Simulation summary

Formula & Space group & System & Functional & Result \\
\hline
Zr3NbN4 & Imma & - & r²SCAN & formation energy -1.77 eV per atom \\
FePtNi$_6$ & Cmcm & +0.75% biaxial strain parallel to (010) & GGA-PBEsol & lattice constant a 7.157 Å; lattice constant b 9.968 Å; lattice constant c 5.058 Å; density 11.10 g/cm³; mean distance to the nearest neighbour 2.469 Å; shortest distance from Fe to its first shell of neighbours 2.438 Å \\